Computed values

We ran r2SCAN+U on Fe-langasite NbFe₃Sr₃Si₂O₁₄ and found that its volume is 13 Å³ per atom.

We ran HSE06, of the electrons alone, at long wavelengths on InTaO3F2 (Pmma) and found that its birefringence is 0.348 and its refractive index is 1.858.

When ZnRu₂Mo (Fm3̄m) is calculated with HSE06, the theoretical band gap is 0.0 eV.

When Pt₃La₄ (R3̄c) is calculated with r2SCAN, the net moment is 0.0 μB per atom.